{"formula": "Ge(100)-(2×1) with two H atoms per dimer, one at each end", "case": "surface Ge atom (bonded to 4 Ge; 1.3 Å below the surface's top heavy atom; one of 8 alike)", "xc": "HSE06 ΔSCF on r2SCAN+rVV10 geometries", "remark": "a 3p hole stands in for the 3d one", "Ge 3d5/2 core ionization energy (vacuum-level reference, calibrated using one measured peak) [eV]": 33.71, "Ge 3d5/2 binding energy shift relative to the substrate peak [eV]": 0.00}
{"formula": "Si0.5Ge0.5(100)-(2×1):H with one H per dimer atom", "case": "surface Ge atom (bonded to H and 2 Ge, and to Cl of the adsorbate; level with the adsorbate-free surface's top heavy atom) beside reacted Cl2 (split into Cl (on Ge) and Cl (on Si)), adsorbed at a surface density of 0.82 × 10¹⁴ per cm²", "xc": "HSE06 ΔSCF on r2SCAN+rVV10 geometries", "remark": "one random arrangement of the alloy; a 3p hole stands in for the 3d one; other products may be lower", "Ge 3d5/2 binding energy (referenced to the vacuum level of the adsorbate-free surface, calibrated to one measured line) [eV]": 34.54, "Ge 3d5/2 binding energy shift relative to the substrate peak [eV]": 0.86}